First-principles data

| compound | space group | case | theory | remark | result | measured |
|---|---|---|---|---|---|---|
| MgZnO<sub>2</sub> | Cmmm | neutral vacant Mg site (Va<sub>Mg</sub>), 32-atom cell, from the pure elements | SevenNet-l3i5+D3(BJ) (machine-learned potential) | - | formation energy 8.2 eV | - |
| MnPd<sub>2</sub>Li | Fm-3m | neutral vacant Li site (Va<sub>Li</sub>), 32-atom cell, from the pure elements | DFT-PBEsol | - | formation energy 1.8 eV | - |
| Bi<sub>3</sub>SbTe<sub>6</sub> | Pm | - | DFT (LDA) | - | theoretical band gap 0.0 eV | - |
| NaAg<sub>2</sub>Cu<sub>3</sub>Cl<sub>6</sub> | P31m | - | PBE+D4 | - | mean electron effective mass 0.25 m_e | - |
| NbTi<sub>3</sub>C<sub>4</sub> | R-3m | - | DFT-PBE | - | lattice constant a 3.098 Å; lattice constant c 30.23 Å | - |
| Ti6AlSiC4 | P-6m2 | neutral H interstitial, 48-atom cell, from the pure elements | DFT-r2SCAN | - | formation energy -0.2 eV | - |
| zinc-blende InSb | F-43m | neutral In-on-Sb antisite, 32-atom cell, Sb-rich | PBE+D3 | doubtful: it includes the strain energy of another functional's geometry | formation energy 1.3 eV | - |
| Pt<sub>3</sub>S<sub>2</sub>Se<sub>4</sub>(010) slab | C2/m | 16.7 Å film | DFT-PBEsol | - | mean distance to the nearest neighbour 2.409 Å; distance between the film's outermost nuclei 14.95 Å; shortest distance between two atoms 2.314 Å | - |
| Ti<sub>4</sub>CrFe<sub>2</sub>Ni | R3m | - | PET-OMat-S (machine-learned potential) | - | elastic constant C44 79.05 GPa; Poisson's ratio (Hill average) 0.324; longitudinal speed of sound in a polycrystal 6.277 km/s; transverse speed of sound in a polycrystal 3.200 km/s; elastic Debye temperature 451.7 K | - |
| BaPbTi<sub>2</sub>O<sub>6</sub> | I4mm | Sb atom occupying a Pb lattice site (Sb<sub>Pb</sub>), 1 in 4 | DFT-PBEsol | doubtful: the moment doesn't fit the electron count, so bands are partly filled on this k-mesh | net spin moment of the cell 0.777 μB; largest spin moment on one atom 0.181 μB | - |
| TaN | P6<sub>3</sub>/mmc | - | DFT-PBEsol | - | formation energy -1.3 eV/atom | TaN (hexagonal): formation enthalpy -251 kJ/mol, or -1.3 eV/atom (298 K) |
| NiAg | P-6m2 | (11-20) surface, 8.1 Å film | DFT-r2SCAN | - | spin polarisation near the Fermi level -60.50 %; largest spin moment on one atom 0.752 μB | - |